Computed values

r2SCAN run on Fe₆Co in R-3 finished: magnetic moment = 2.52 μ_B/atom